At the DFT (PBEsol) level, Hf2Ir (space group P4/mmm, No. 123) shows a density of states within about 0.2 eV of the Fermi level of 0.844 states/eV per atom, a shear modulus (Hill average) of 65.11 GPa, a Young's modulus (Hill average) of 172.7 GPa, an elastic constant C11 of 243.7 GPa, an elastic constant C12 of 156.7 GPa and an elastic constant C13 of 123.3 GPa.
At the BEEF-vdW level, TaMn3Ge2C2 (space group P3m1, No. 156) shows a density of states within about 0.2 eV of the Fermi level of 0.481 states/eV per atom, a spin polarisation near the Fermi level of -18.72 % and a largest spin moment on one atom of 2.119 μB.
According to MS2, BaCuAl2 (space group R-3m, No. 166) has a density of states within about 0.2 eV of the Fermi level of 0.763 states/eV per atom and a mean Fermi velocity of 4.293 10⁵ m/s.
According to HISS, C3Si2 (space group I41/amd, No. 141) has a density of states within about 0.2 eV of the Fermi level of 0.106 states/eV per atom.
At the WC level, TaRhRu (space group P63/mmc, No. 194) shows a density of states within about 0.2 eV of the Fermi level of 0.517 states/eV per atom.
At the DFT (PBEsol) level, Sn2Ge3C (space group Imm2, No. 44) shows a density of states within about 0.2 eV of the Fermi level of 0.127 states/eV per atom, a shear modulus (Hill average) of 39.49 GPa, a Young's modulus (Hill average) of 99.62 GPa, a Poisson's ratio (Hill average) of 0.261, a longitudinal speed of sound in a polycrystal of 4.548 km/s and a transverse speed of sound in a polycrystal of 2.585 km/s.
According to HSE06 hybrid DFT, Ti4AuGaC2 (space group P-6m2) (remark: doubtful: the average over energy may be far from the value at the Fermi level itself, and can even change the other way) has a density of states within about 0.2 eV of the Fermi level of 0.510 states/eV per atom.
According to r2SCAN meta-GGA, In2SiSTe2 (space group P3m1, No. 156) has a density of states within about 0.2 eV of the Fermi level of 0.228 states/eV per atom.
According to r2SCAN meta-GGA, HfZrSn (space group I4mm, No. 107) (at the lattice parameters of HfNbSn) has a density of states within about 0.2 eV of the Fermi level of 0.476 states/eV per atom, a mean Fermi velocity of 3.285 10⁵ m/s, a Drude plasma energy (mean over directions) of 2.701 eV, a Drude plasma energy (in the basal plane) of 2.305 eV, a Drude plasma energy (along c) of 3.354 eV and a resistivity times mean free path, ρλ (mean over directions) of 30.42 10⁻¹⁶ Ω m².
At the r2SCAN+rVV10 level, Ca2Ni3As (space group R-3m) (on the lattice of Ca2Rh3As) shows a density of states within about 0.2 eV of the Fermi level of 0.617 states/eV per atom.
At the HISS level, CoMg (space group Pm-3m, No. 221) shows a density of states within about 0.2 eV of the Fermi level of 0.303 states/eV per atom, a spin polarisation near the Fermi level of -13.51 % and a largest spin moment on one atom of 1.947 μB.
At the rSCAN level, Pd3Se2 (space group R32, No. 155) (at a pressure of 2.5 GPa) shows a density of states within about 0.2 eV of the Fermi level of 0.355 states/eV per atom.
According to MS2, TaNbMo6 (space group P4/mmm) has a density of states within about 0.2 eV of the Fermi level of 0.488 states/eV per atom.
According to r2SCAN meta-GGA, B2 ZrCo (space group Pm-3m, No. 221) (remark: not the ground state) has a density of states within about 0.2 eV of the Fermi level of 0.540 states/eV per atom, a mean Fermi velocity of 5.314 10⁵ m/s, a spin polarisation near the Fermi level of 57.37 % and a largest spin moment on one atom of 1.479 μB.
According to DFT-LDA, NiCuAs2 (space group P-3m1) has a density of states within about 0.2 eV of the Fermi level of 0.369 states/eV per atom and a mean Fermi velocity of 6.786 10⁵ m/s.
At the BEEF-vdW level, NiPt5Fe2 (space group I4/mmm) shows a density of states within about 0.2 eV of the Fermi level of 1.006 states/eV per atom, a spin polarisation near the Fermi level of -51.70 % and a largest spin moment on one atom of 3.215 μB.
At the r2SCAN meta-GGA level, InAl2NAs2 (space group Cm) shows a density of states within about 0.2 eV of the Fermi level of 0.036 states/eV per atom.
According to rSCAN, YScAu2Ge2 (space group P3m1) (+1.6% biaxial strain in the (0001) plane) (remark: doubtful: the average over energy may be far from the value at the Fermi level itself, and can even change the other way) has a density of states within about 0.2 eV of the Fermi level of 0.242 states/eV per atom.
According to vdW-DF-C09, Sc2HfN3 (space group I4/mmm) has a density of states within about 0.2 eV of the Fermi level of 0.175 states/eV per atom.
According to rVV10, L12 Pt3Pb (space group Pm-3m) has a density of states within about 0.2 eV of the Fermi level of 0.337 states/eV per atom and a mean Fermi velocity of 2.702 10⁵ m/s.
At the rSCAN level, Cr3MnGa2 (space group P4mm, No. 99) shows a density of states within about 0.2 eV of the Fermi level of 0.677 states/eV per atom.
At the HSE06 hybrid DFT level, NbPt3 (space group P4/mmm, No. 123) (at the lattice parameters of MoPt3) shows a density of states within about 0.2 eV of the Fermi level of 0.597 states/eV per atom and a mean Fermi velocity of 6.901 10⁵ m/s.
At the DFT (PBEsol) level, Zr2AlN (space group R3m, No. 160) (at the lattice parameters of Zr2GaN) shows a density of states within about 0.2 eV of the Fermi level of 0.403 states/eV per atom, a mean Fermi velocity of 4.445 10⁵ m/s, a Drude plasma energy (mean over directions) of 3.861 eV, a Drude plasma energy (in the basal plane) of 4.242 eV, a Drude plasma energy (along c) of 2.956 eV and a resistivity times mean free path, ρλ (mean over directions) of 16.47 10⁻¹⁶ Ω m².
At the DFT (PBEsol) level, Ag2Rh5 (space group I4/mmm, No. 139) (+2% [001] uniaxial strain) shows a density of states within about 0.2 eV of the Fermi level of 1.145 states/eV per atom, an energy relative to the unstrained cell of 3.404 meV/atom and a uniaxial stress, positive in tension of 3.784 GPa.
According to optB88-vdW, In4AlAs3Sb2 (space group R3m, No. 160) (under biaxial strain of +1.5% in the (0001) plane) has a density of states within about 0.2 eV of the Fermi level of 0.043 states/eV per atom.
According to HSE06 hybrid DFT, Mg2RuCd (space group Imm2, No. 44) has a density of states within about 0.2 eV of the Fermi level of 0.421 states/eV per atom and a mean Fermi velocity of 5.375 10⁵ m/s.
At the HSE06 hybrid DFT level, LuNiGa (space group P-6m2, No. 187) shows a density of states within about 0.2 eV of the Fermi level of 0.546 states/eV per atom and a mean Fermi velocity of 5.563 10⁵ m/s.
According to r2SCAN+rVV10, FeB-type MnB (space group Pnma) (-1% biaxial strain in the (100) plane) has a density of states within about 0.2 eV of the Fermi level of 0.217 states/eV per atom, a spin polarisation near the Fermi level of -18.67 % and a largest spin moment on one atom of 2.217 μB.
According to rMS-RPBEl, SnSe (space group P3m1) (-1.2% biaxial strain in the (0001) plane) has a density of states within about 0.2 eV of the Fermi level of 0.053 states/eV per atom.
At the r2SCAN+SOC level, VMnFeSn (space group F-43m, No. 216) (at the lattice parameters of TaMnFeSn) (remark: doubtful) shows a density of states within about 0.2 eV of the Fermi level of 0.856 states/eV per atom, a largest spin moment on one atom of 3.338 μB and a largest orbital moment on one atom, in size of 0.070 μB.
At the r2SCAN+rVV10 level, Ru3PtAl4 (space group Pmmm, No. 47) shows a density of states within about 0.2 eV of the Fermi level of 0.500 states/eV per atom.
At the DFT (PBEsol) level, Ti2RuAgAl2 (space group P-6m2, No. 187) shows a density of states within about 0.2 eV of the Fermi level of 0.604 states/eV per atom, a shear modulus (Hill average) of 47.22 GPa, a Young's modulus (Hill average) of 128.0 GPa, an elastic constant C11 of 257.4 GPa, an elastic constant C12 of 132.6 GPa and an elastic constant C13 of 90.27 GPa.